compound	space group	case	method	remark	result
H<sub>2</sub>LuO<sub>2</sub>S<sub>2</sub>Y	#6	under biaxial strain of +1.2% in the (001) plane	HSE06+BSE	-	reflectance at 589 nm 15.76 %; n(589 nm) 2.317
CoNi4Ru2Al4	P3m1	-	HSE06	doubtful: it includes the strain energy of another functional's geometry	heat of formation -0.37 eV atom⁻¹
Os<sub>3</sub>RuTa<sub>12</sub>	#139	-	r²SCAN	-	heat of formation -0.32 eV atom⁻¹
GaInLa<sub>4</sub>Rh<sub>4</sub>	#12	-	SevenNet-l3i5 (machine-learned potential)	-	average volume per atom 23.1 Å3/atom